DFT results

## a-SiO2 with 4.1 surface OH sites per nm², band of the O-H stretch of hydrogen-bonded OH bonded to Si (the lower in wavenumber of 2 such; one mode per cell) at the reacting site before the step O-H* + SiMe3(OMe) → O-SiMe2(OMe)* + CH4, 1.5 nm² supercell
DFT (PBEsol) results
remark: not checked against measurements; one small patch, and a learned potential made the glass; rough, from few k-points
total in-plane IR intensity per cell (both components added): 2600 km/mol